Computed values

formula	space group	functional	result
Fr2GeF6	P-3m1	r²SCAN + SOC	valence spin splitting 0.00 meV; valence spin splitting coefficient α 0.00 eV Å; conduction spin splitting 0.00 meV; conduction spin splitting coefficient α 0.00 eV Å
Li2Nb4O11	C2/m	r²SCAN+rVV10	mean Bader charge (Li) 0.93 e; mean Bader charge (Nb) 2.80 e; mean Bader charge (O) -1.19 e
ordered La2Sn0.5Ge0.5	P21/m	r²SCAN	bulk modulus 46 GPa
MnCu6Ge2	C2/m	r²SCAN	calculated band gap 0.00 eV